Computed values

Task: estimate the r2SCAN with HSE06 band edges + a polaron self-interaction correction result for Ti on Sn's site in rutile SnO2 in P42/mnm (remark: such peaks were too low in GaN; this method missed its lab check on levels).
Answer: emission peak if radiative (electron capture at charge +1) 1.50 eV

Task: estimate the transition-state theory on rev-vdW-DF2//r2SCAN+rVV10 result for the reaction [C3H7O]* + HfCp(NMe2)3 → NMe2* + [C3H7O]Hf(C5H5)(NMe2)2 (HfCp(NMe2)3 = (cyclopentadienyl)tris(dimethylamido)hafnium) at a full inhibitor layer of isopropanol (bound by iPrOH → C3H7O* + ½ H2; 4.0 per nm²), less one molecule per cell, on bare W(110) (1.48 nm² cell, gas at 10 Pa) (remark: not checked against measurements; from a constrained structure, not a true saddle; the top may be a constrained point on the way into the layer; with estimated vibrations).
Answer: log10 of the net rate per site in s⁻¹, ignoring competing reactions (150 °C) -12.2, log10 of the net rate per site in s⁻¹, ignoring competing reactions (250 °C) -11.2 and log10 of the net rate per site in s⁻¹, ignoring competing reactions (350 °C) -10.5

Task: estimate the r2SCAN meta-GGA result for Mo(Si) Σ3 (112)/[11̄0] symmetric tilt grain boundary, bcc Mo host with Si at the boundary (solute coverage of one atom per 0.73 nm²) (remark: only its sign was checked against measurements).
Answer: Rice-Wang change in the work of separation per solute atom (negative if embrittling) (solute at its most stable site on either fracture surface) -1.25 eV and change in the work of separation per area (solute at its most stable site on either fracture surface) -0.27 J/m²

Q: What does ωB97X-D3(BJ) give for the gas-phase ligand exchange HfI4 + Al(CH3)3 → Hf(CH3)I3 + Al(CH3)2I?
A: The transition-state entropy at 298 K and 1 bar (relative to the separated reactants, singlet path, step 2 of 2) is -170.5 J/(mol K) and the zero-point contribution to the transition-state enthalpy (relative to the separated reactants, singlet path, step 2 of 2) is 3.7 kJ/mol.

Task: estimate the r2SCAN ΔSCF on r2SCAN+rVV10 geometries result for an N atom (in C6H18HfN3; bonded to 2 C and Hf; one of 3 alike) of the adsorbed product of the step O-H* + Hf(NMe2)4 → O-Hf(NMe2)3* + HNMe2 on β-Si₃N₄(0001) (6.0 OH/nm², 6.0 NH/nm²) (at a coverage of 0.67/nm²) (remark: its lab check passed, but had no case like this; the surface is metastable, as it has a lower form; the product may have lower forms).
Answer: core-level N 1s binding energy (from the vacuum level of the adsorbate-free surface, calibrated to one measured line) 403.29 eV, core-level N 1s binding-energy shift (relative to the substrate's own line) 0.46 eV, initial-state part of the N 1s shift (relative to the substrate's own line) 0.00 eV and final-state (screening) part of the N 1s shift (relative to the substrate's own line) 0.46 eV

Task: estimate the HSE06-D3//r2SCAN+rVV10 result for benzene adsorbed on amorphous Si2N2O with 1.7 NH2, 3.4 OH and 3.4 NH per nm² (0.85 intact molecules per nm²) (remark: not checked against measurements; one small patch, and a learned potential made the glass; the surface is metastable, as it has a lower form).
Answer: adsorption energy (negative if bound) -0.58 eV

Q: What does DD-PBE0 on HSE06 geometries give for a Fe interstitial defect in monoclinic hafnium oxide in P2₁/c (charge 0, spin 1, about C1 symmetry, nucleus: Fe with 3 O at 1.96 to 2.04 Å and 4 Hf at 2.55 to 2.75 Å, part of the defect and with the most spin) (remark: transition-metal guests' couplings missed their lab check; the orbital term is left out, and may be large)?
A: The isotropic ⁵⁷Fe hyperfine coupling a is -38.8 MHz and the axial ⁵⁷Fe hyperfine coupling b (A∥ = a + 2b) is -6.90 MHz.

Task: estimate the transition-state theory on ωB97M-V//r2SCAN+rVV10 result for the reaction H* + H* → H2(g) (recombinative desorption; both atoms leave one Si atom) with both atoms from the first of two neighbouring top atoms that aren't dimerised (SiH-H and GeH-H) on Si(001) surface with a 2×1 surface unit cell and H termination (2.36 nm² slab cell) (remark: r2SCAN+rVV10 missed its lab check on barriers).
Answer: log10 of the rate constant of crossing the barrier in s⁻¹ (400 °C) -1.2, log10 of the rate constant of crossing the barrier in s⁻¹ (600 °C) 2.2, log10 of the rate constant of crossing the barrier in s⁻¹ (800 °C) 4.3 and log10 of the rate constant of crossing the barrier in s⁻¹ (1000 °C) 5.8

Q: What does harmonic transition-state theory on rev-vdW-DF2 give for the reaction Al(C2H5)2(Cp)* → Al(C2H5)2* + (Cp)* on Al-terminated Al3Ta(110) (remark: this method missed its lab check on barriers)?
A: The log10 of the forward rate constant in s⁻¹ (200 °C) is 11.1, the log10 of the forward rate constant in s⁻¹ (300 °C) is 11.4, the log10 of the forward rate constant in s⁻¹ (400 °C) is 11.6, the log10 of the backward rate constant in s⁻¹ (300 °C, per site at unit coverages) is 4.7 and the log10 of the reaction probability per collision from the gas (300 °C) is 0.0.

Q: What does transition-state theory on rev-vdW-DF2//r2SCAN+rVV10 give for the reaction [C7H17NO2Si]H* + MoO2Cl2 → [C7H17NO2Si]MoO2Cl* + HCl at a full inhibitor layer of (3-aminopropyl)triethoxysilane (bound by APTES + H* → SiC7H18NO2* + C2H6O; 1.4 per nm²) on amorphous SiO2 with 4.1 OH per nm² (1.45 nm² cell, gas at 10 Pa) (remark: not checked against measurements; one patch of a glass that a learned potential made; the slab has a lower form; with estimated vibrations)?
A: The log10 of the net rate per site in s⁻¹, ignoring competing reactions (250 °C) is -4.2, the log10 of the net rate per site in s⁻¹, ignoring competing reactions (400 °C) is -3.3 and the log10 of the net rate per site in s⁻¹, ignoring competing reactions (550 °C) is -2.7.

Q: What does r2SCAN meta-GGA give for an extra Ru atom in amorphous HfO2 (charge +1, mean over cells' lowest sites) (remark: a learned potential made the glass)?
A: The Bader charge of Ru is 0.68 e and the net spin moment is 1 μB.

Q: What does rev-vdW-DF2//r2SCAN+rVV10 give for the reaction Y* + 3 F* + SiH4(g) → Y vacancy + YHF2(g) + SiH3F(g) at a top Y atom (originally bonded to 8 F) on YF₃ surface with (010) orientation (lateral cell area of 1.66 nm²) (remark: r2SCAN+rVV10 missed its lab check on which materials etch)?
A: The overall reaction energy per atom removed is 6.86 eV.